compound	space group	case	theory	work function [eV]
In2 P1 Sb1	P21/m	(010) slab, t_film = 8.3 Å	HSE06	4.39
Ca1 Rh1 Sb2	R3m	(11-20) slab, t_film = 4.3 Å	PBEsol	4.25
Ni2 Pt1 Ru3	Pmma	(100) slab, t_film = 5.6 Å	PBEsol	5.03
Mo4 Ta1 Ti2 W2	C2/m	(100) slab, t_film = 12.7 Å	r2SCAN+SOC	4.21
Ba2Zn	I4/mmm	(110) surface, 11.5 Å film	LDA	1.18
Ga4 Pt1 Ru3	R-3m	(10-10) slab, t_film = 3.7 Å	HSE06	4.50
Ge1 Rh1 Zr4	I422	(100) slab, t_film = 9.8 Å	HSE06	3.11
Co1 Ge1 Zr1	Pnma	(001) slab, t_film = 7.1 Å	LDA	3.76
Mo1 Se6 Ta1 W1	Cm	2D sheet, 1L nanosheet	HSE06+D3(BJ)	5.47
WCoGe	P-62m	(10-10) surface, 20.7 Å film	r2SCAN+rVV10	4.49
O5 Ru1 W1	Pmma	(110) slab, t_film = 4.0 Å	HSE03+SOC	5.50
C3 Mn1 Sc3	Cmcm	(001) slab, t_film = 4.7 Å	r2SCAN	3.40
Cu4 Ni1	I4/m	(110) slab, t_film = 4.0 Å	LDA	4.85
Ag3 Mg2 Sc2	R-3m	(0001) slab, t_film = 7.1 Å	vdW-DF	3.21
Ga1 Sc2 Sn3	I41/amd	(101) slab, t_film = 8.2 Å	HSE06	3.71
Ga2 La1 Ni2 Sc1	P-3m1	(11-20) slab, t_film = 8.5 Å	HSE06	3.62